With r²SCAN, we obtain for Ag₂CuAsSe₄ (No. 82) a magnetization M of 0.00 Bohr magnetons per atom.
With r²SCAN, we obtain for ScNiCu2 (R-3m) a magnetization M of 0.00 Bohr magnetons per atom.
Calculations on Mg₂HgZnTe₄ (No. 121) with r2SCAN+rVV10 yield a magnetization M of 0.00 Bohr magnetons per atom.
With r²SCAN, we obtain for Li₆MgIn₂ (No. 58) a magnetization M of 0.00 Bohr magnetons per atom.
Calculations on Ti₃CSe (No. 63) with r²SCAN yield a magnetization M of 0.00 Bohr magnetons per atom.
With r2SCAN+rVV10, we obtain for KLiGeF₆ (No. 149) a magnetization M of 0.00 Bohr magnetons per atom.
With r²SCAN, we obtain for BeCdSi₂As₄ (No. 82) a magnetization M of 0.00 Bohr magnetons per atom.
With r²SCAN, we obtain for Li₂BaI₄ (No. 66) a magnetization M of 0.00 Bohr magnetons per atom.
Calculations on Hf₆NiSb₂ (No. 189) with r²SCAN yield a magnetization M of 0.00 Bohr magnetons per atom.
Calculations on Ag2CdSiTe3S (Cm) with HSE06+D3 yield a magnetization M of 0.00 Bohr magnetons per atom.
With r²SCAN, we obtain for PrPd₃Sb₂ (No. 12) (remark: 4f moments left out) a magnetization M of 0.00 Bohr magnetons per atom.
Calculations on Er2Fe3Ga (R-3m) with r²SCAN (remark: 4f moments left out) yield a magnetization M of 0.00 Bohr magnetons per atom.
With r2SCAN+rVV10, we obtain for Bi₃ScS₆ (No. 148) a magnetization M of 0.00 Bohr magnetons per atom.
With r²SCAN, we obtain for Ag2In2TeS3 (C2) a magnetization M of 0.00 Bohr magnetons per atom.
Calculations on CrTiVS4 (Cm) with r²SCAN yield a magnetization M of 0.00 Bohr magnetons per atom.
Calculations on NdAg₂Si₂ (No. 139) with r²SCAN (remark: 4f moments left out) yield a magnetization M of 0.00 Bohr magnetons per atom.